First-principles data

Q: What does r2SCAN+rVV10 give for a substrate-free ZrO2 film 6 cation layers thick, cut parallel to the (100) plane of the antipolar Pbca crystal (indexed with a = 10.1 Å, b = 5.3 Å, c = 5.1 Å, coverage of 2 HCl per 27 Å² on each surface) (remark: not checked against measurements)?
A: The mean Cl–cation distance for Cl atoms bonded to 1 cation at the surface is 2.41 angstrom, the average atoms-in-molecules (AIM) charge per surface Cl atom bonded to 1 cation is -0.63 e, the mean d(M–O_4c) at the surface is 2.18 angstrom, the average Bader charge of 4-fold coordinated surface O is -1.34 e, the ⟨M–OH⟩ bond length for surface OH shared by 2 metal centers is 2.17 angstrom and the avg. OH Bader charge (at the surface, bound to 2 cations) is -0.68 e.

Q: What does r2SCAN+rVV10 give for a free-standing (100) film of 6 cation layers cut from polar orthorhombic (Pca21) HfO2 (polar axis c, with 1 × (O replaced by 2 Cl) on each face per 25 Å² cell) (remark: not checked against measurements)?
A: The mean Cl–cation distance for Cl atoms bonded to 1 cation at the surface is 2.39 angstrom, the average atoms-in-molecules (AIM) charge per surface Cl atom bonded to 1 cation is -0.64 e, the mean d(M–Cl_2c) at the surface is 2.58 angstrom, the average Bader charge of 2-fold coordinated surface Cl is -0.66 e, the mean d(M–O_2c) at the surface is 1.93 angstrom and the average Bader charge of 2-fold coordinated surface O is -1.24 e.